Simulation summary

- amorphous Ga-Zn oxide (Ga:Zn = 1:2), O atom (bonded to 3 Ga; 3.09 Å from the defect) at interstitial H (charge -1; as H on metal; nearest metals Zn at 1.6 Å, Zn at 1.7 Å, Ga at 2.7 Å, Zn at 3.0 Å and Ga at 3.5 Å): LAK on r²SCAN geometries (remark: such values missed their lab check; a learned potential made the glass; usually not the lowest form at this charge; includes a lasting rearrangement of the glass) ¹⁷O quadrupole coupling constant (C_Q) 5.43 MHz
- amorphous Ga-Zn mixed oxide with a molar Ga-to-Zn ratio of 5:1, O atom (bonded to 3 Ga at 1.84 to 2.03 Å) (the higher in coupling of 2 such), sample 4, generated by quenching, no defect introduced: r²SCAN with semicore states (remark: such values missed their lab check; a learned potential made the glass) ¹⁷O quadrupole coupling constant (C_Q) 5.46 MHz
- amorphous indium gallium zinc oxide with an atomic ratio of In:Ga:Zn = 2:3:1, O atom (neighbours Ga at 1.82 Å (which has 4 O), Ga at 1.82 Å (4 O), Zn at 2.15 Å (5 O); 2.85 Å from the defect) at interstitial H (charge -1; as H on metal; nearest metals In at 1.8 Å, In at 2.1 Å, Ga at 2.7 Å, Ga at 2.8 Å and In at 3.2 Å): HSE06 on r²SCAN geometries (remark: such values missed their lab check; a learned potential made the glass; the structure isn't a minimum in HSE06; usually not the lowest form at this charge; includes a lasting rearrangement of the glass) ¹⁷O quadrupole coupling constant (C_Q) 5.41 MHz, ηQ 0.52
- amorphous Ga-Zn mixed oxide with a molar Ga-to-Zn ratio of 1:1, O atom (bonded to 2 Ga and 1 Zn; 3.83 Å from the defect) at interstitial H (charge -1; as a hydroxyl; nearest metals Zn at 2.4 Å, Ga at 2.5 Å, Ga at 2.6 Å, Zn at 2.6 Å and Ga at 2.9 Å): HSE06 on r²SCAN geometries (remark: such values missed their lab check; a learned potential made the glass; metals trap two of the electrons) ¹⁷O quadrupole coupling constant (C_Q) 5.90 MHz